First-principles data

YScO3 (R3c) by mBJ => calculated smallest direct gap 5.880 eV
cubic CsKO (F-43m) by GGA-PBE (remark: without LO-TO splitting) => top optical phonon 143 cm-1
Mn3Co (P4/mmm) by GGA-PBE (remark: doubtful) => net moment 1.45 μB/atom
NiAs-type MnSb (P63/mmc), spins alternating (10-10) planes by MS2 => net moment 0.00 μB/atom; vs measured: MnSb (P63/mmc): saturation moment per atom = 1.76 μB (0 K)
orthorhombic Co2GeSi (Pmn21) by PET-OMat-S (machine-learned potential) => volume 12.5 Å³/atom
ScNbN2Cl2 (P-6m2) by rSCAN => density of states within about 0.2 eV of the Fermi level 0.768 states/eV per atom
HgZn3S4 (P-4m2), +2.4% biaxial strain in the (001) plane by GW (G₀W₀@PBE) => calculated smallest direct gap 1.989 eV
thortveitite-type O7Si2Y2 by r2SCAN+D3(BJ) (remark: without LO-TO splitting) => top optical phonon 1088 cm-1
orthorhombic Br2HHgNa (Pmmm), at 5 GPa by GGA-PBE => lattice constant a 3.583 Å, lattice constant b 3.694 Å, lattice constant c 7.892 Å, density 6.112 g/cm³, mean distance to the nearest neighbour 2.504 Å, mean distance from the Hg site to its 2 nearest neighbours 1.791 Å
tetragonal Ca2O6ScV (I4/m), biaxially strained by +2% in the (001) plane by r2SCAN+rVV10 (remark: doubtful) => mean electron mass 1.02 m_e
wurtzstannite Cu2GeS4Zn by GGA-PBEsol => calculated band gap 0.56 eV; vs measured: band gap = 2.2 eV (orthorhombic)
tetragonal BiHf2NaO6 (P4mm) by GGA-PBE (remark: doubtful) => mean distance from the Hf site to its first shell of neighbours 1.962 Å
trigonal CNTaV (P31m), uniaxial [11-20] strain of +1.5% by r²SCAN => density of states within about 0.4 eV of the Fermi level 0.608 states/eV per atom, energy relative to the unstrained cell 3.439 meV/atom, uniaxial stress, positive in tension 7.241 GPa
tetragonal Co2FePd (P4/mmm) by PET-OMat-S (machine-learned potential) (remark: without LO-TO splitting) => top optical phonon 246 cm-1
rhombohedral CNNbZr (R3m) by PET-OMAD-S (machine-learned potential) => volume 11.5 Å³/atom
orthorhombic AsO4Ta (Cmmm), lattice fixed to that of SbTaO4 by GGA-PBEsol => mean distance to the nearest neighbour 2.058 Å, mean distance from the As site to its 6 nearest neighbours 2.230 Å
KCo2Ga9 (P6/mmm) by LAK (remark: doubtful: it includes the strain energy of another functional's geometry) => energy of formation -0.16 eV/atom
orthorhombic AlBN2 (Pmm2), at 4.5 GPa by r2SCAN+rVV10 (remark: doubtful) => hole mass (harmonic mean over directions) 1.206 m_e
Zn2SeTe (R3m), -2.4% biaxial strain in the (0001) plane by GGA-PBEsol (remark: doubtful) => mean in-plane stress, positive in tension -2.964 GPa
K6ZnS4 (P63mc), +1.5% uniaxial strain along [11-20], other dimensions held by MACE-MPA-0 (machine-learned potential) => energy relative to the unstrained cell 0.808 meV/atom, uniaxial stress, positive in tension 0.578 GPa
rutile O2Sn, +2% uniaxial deformation along [100], cell otherwise fixed by rigid-ion Morse (force field) => energy relative to the unstrained cell 4.395 meV/atom, uniaxial stress, positive in tension 5.809 GPa
B2AsSb (P-4m2), -2% biaxial strain in the (001) plane by LDA => calculated band gap 0.52 eV
brookite (O2Ti), uniaxial [010] strain of -0.5% by SevenNet-l3i5 (machine-learned potential) => energy relative to the unstrained cell 0.141 meV/atom, uniaxial stress, positive in tension -0.832 GPa
monoclinic Br2CuFV (P2/m), at 5 GPa by LDA => volume 17.4 Å³/atom